Bi2S3, sheet, +6% uniaxial strain along a shortest lattice vector by PBE+D3 → electron effective mass m* 0.15 m₀
ScBN2 in R32, at 12 GPa by rev-vdW-DF2 → V/N 10 A^3/atom